Computed values

ordered Mg₀.₂₅Hg₀.₂₅Zn₀.₅Se in No. 121, Bi_Se center, substitution level 1/16 | hybrid DFT (HSE06) | calculated widest gap in the density of states around EF: 0.682 eV | calculated gap between the highest occupied and lowest unoccupied levels: 0.000 eV
MgSc₂MoO₆ in No. 146, Bi_Mg center, substitution level 1/4 | DFT (PBEsol) | net spin magnetization integrated over the cell: 9 μB | largest local spin magnetic moment μ_spin: 1.429 μB
MoPt3Pd3, (0001) film, about 9 Å thick (on the ordered crystal's own axes), with Au for the outermost Pd | DFT (PBEsol) | WF: 5.34 eV
Hf₂TaMoSi₂ in No. 26, (110)-oriented surface, thickness t = 9.7 Å | DFT (r2SCAN) | mean NN distance: 2.593 angstrom | separation of the film's two opposite outermost atomic planes: 8.764 angstrom | shortest interatomic distance: 2.509 angstrom
ordered Cd₀.₂Hg₀.₆Zn₀.₂Te in No. 160, Sb_Te center (site 4 of 5), substitution level 1/20 | PET-OMat-S (machine-learned potential) | substitutional energy: 1.19 eV
CrCuAl in P4/nmm, (001) surface, 8.4 Å film | hybrid DFT (HSE06) | calculated energy gap: 0.00 eV
HfGe₃Si₂N₈ in No. 12, C_N center (next to 1 Ge, 1 Hf and 2 Si), substitution level 1/16 | DFT (r2SCAN) | a: 10.07 angstrom | unit-cell edge length b: 5.841 angstrom | lattice constant c: 5.870 angstrom | avg. dopant–NN distance (4 neighbors): 2.006 angstrom | relative change in volume per atom: 0.663 %
ScCuSe2, (110) film, about 11 Å thick (on the ordered crystal's own axes), with Te for the outermost Se | DFT (r2SCAN) | IP: 5.25 eV
Sr₃Ru₄Sn₄ in No. 121, neutral V_Sn center, supercell of 33 atoms | optB88-vdW | N(E) within ~0.4 eV of EF: 0.727 states/eV per atom
MnFeCo₃Ni₃ in No. 47, vanadium-on-manganese substitution, substitution level 1/4 | rMS-RPBEl (remark: doubtful: it includes the strain energy of another functional's geometry) | substitutional energy: -0.38 eV
orthorhombic PtSi in No. 62, Re_Pt center, substitution level 1/16 | hybrid DFT (HSE06) | N(E) within ~0.4 eV of EF: 0.191 states/eV per atom
SrRh₆GeAs₃ in No. 187, Sb_As center, substitution level 1/9 | r²SCAN+SOC | N(E) within ~0.4 eV of EF: 0.451 states/eV per atom
RuAgCuO₄ in No. 74, neutral V_Ag center, 28-atom cell, chemical potentials of the pure elements | r²SCAN+D3(BJ)-ATM (remark: doubtful: it includes the strain energy of another functional's geometry) | formation energy E_f: 1.22 eV
Mg₄CdZnSe₆ in No. 10, neutral V_Cd center, 48-atom cell, chemical potentials of the pure elements | DFT (r2SCAN) | formation energy E_f: 2.98 eV
Ru2B3 in P63/mmc, Ga substituting for Ru, 25% Ga | DFT (r2SCAN) | N(E) within ~0.4 eV of EF: 0.428 states/eV per atom
BaScCuTe₃ in No. 63 | MACE-MPA-0 (machine-learned potential) | formation energy from the elements: -1.18 eV atom⁻¹